Crystal & Case & Functional & net spin magnetic moment m$_{s}$ at defect charge +1 [μ_B] & net spin magnetic moment m$_{s}$ at defect charge -1 [μ_B] \\
\hline
A-type lanthanum sesquioxide & H in an interstitial position ($\mathrm{H_{i}}$) & HSE06 hybrid DFT & 0 & 0 \\